Calculated properties

r²SCAN+rVV10 gives a shorted capacitor of polar (Pca21) ZrO2 (111) between Mo(111) electrodes (6 cation planes thick, bcc Mo strained to fit the film, abrupt single-domain model, polarization counted from cubic fluorite, planes counted from the interface that the polarization points away from) (remark: not checked against measurements; the electrode is strained by up to 6.8%) a cation–anion polar displacement along the film normal in cation plane 1 of 0.19 Å, a cation–anion polar displacement along the film normal in cation plane 2 of 0.20 Å, a cation–anion polar displacement along the film normal in cation plane 3 of 0.19 Å, a cation–anion polar displacement along the film normal in cation plane 4 of 0.19 Å, a cation–anion polar displacement along the film normal in cation plane 5 of 0.20 Å and a cation–anion polar displacement along the film normal in cation plane 6 of 0.26 Å.
DFT-r2SCAN predicts that an O atom (bonded to 3 Ga; 3.01 Å from the defect) at interstitial H (charge -1; as H on metal; nearest metals In at 1.8 Å, In at 2.6 Å, In at 3.2 Å, In at 3.4 Å and Ga at 3.4 Å) in amorphous In-Ga-Zn oxide (In:Ga:Zn = 1:2:1) (remark: not checked against measurements; a learned potential made the glass; usually not the lowest form at this charge; without the cell's charged background, about 0.2 eV higher per unit of positive charge; with the core hole its sign may differ) has an initial-state ΔBE(O 1s) vs. the O mean in the defect-free film of 0.78 eV and an initial-state contribution to the O 1s binding energy shift, referenced to the same atom with no defect present of -0.04 eV.
DFT-r2SCAN gives H interstitial near the amorphous SiO2/amorphous InGaZnO4 interface (d = 1.9 Å from interface 2 into a-InGaZnO4, bonding: 1 O (q = +1), 1 Zn (q = -1)) (remark: one site in one model; shallow levels aren't counted) a stable defect charge from VBM to CBM of amorphous InGaZnO4 of 1 e.
DD-r²SCAN gives the Ga_Si defect in alpha-quartz silicon dioxide [P3221, trigonal] (minimum-energy configuration at every charge state) (remark: the supercell may bias an open shell's anisotropy; not checked against measurements) a P_min (q = +1, EF at VBM), lowest principal value of the elastic dipole tensor Pij (P > 0 for expansion) of -1.4 eV, a P2 (principal elastic dipole components ordered P1 ≤ P2 ≤ P3, positive = expansive), q = +1, EF = E_VBM of 2.0 eV and a largest elastic dipole eigenvalue at charge +1, Fermi energy at the valence-band maximum (positive if the lattice expands) of 3.7 eV.
RPBE//rev-vdW-DF2 predicts that TiF2* → TiF* + F* on the Si-terminated C54-TiSi2(111) surface has a forward activation barrier from the adsorbed reactant of 0.34 eV.
HSE06 on r²SCAN geometries predicts that an O atom (bonded to 2 In, 1 Ga and 1 Zn; 3.24 Å from the defect) at interstitial H (charge -1; as a hydroxyl; nearest metals Zn at 2.4 Å, Zn at 2.5 Å, In at 2.6 Å, Zn at 3.0 Å and Ga at 3.4 Å) in am-InGaZnO4 (remark: such values missed their lab check; a learned potential made the glass; metals trap two of the electrons, and in HSE06 such forms are almost never as stable as charge +1; the sign means little, as η is near 1) has an electric quadrupole coupling constant C_Q of the O-17 nucleus of 2.57 MHz.
PBE0-D3(BJ) predicts that the gas-phase reaction AlHF2 → AlF + HF (remark: the same calculation in ωB97M-V missed its lab check on main-group barriers) has an activation enthalpy at 298 K (one step) of 295.2 kJ/mol and an entropy of activation at 298 K and 1 bar for a single step of 12 J/(mol K).
transition-state theory on HSE06-D3(BJ)//r²SCAN+rVV10 gives the reaction WF6 → WF5* + F* at a full inhibitor layer of acetylacetone (enol) (bound by Hacac + NH2* → C5H7O2* + NH3; 3.4 per nm²), less one molecule per cell, on a-Si3N4 surface bearing 4.3 NH2 groups and 4.3 NH groups per nm² (1.16 nm² periodic slab, gas held at 10 Pa) (remark: not checked against measurements; an unconfirmed saddle; its edge-sharing tetrahedra may be unusually reactive; one patch of a glass that a learned potential made; the slab has a lower form; with estimated vibrations) a log10 k_fwd (k_fwd in s⁻¹, adsorbed reactant) at 400 °C of -0.2.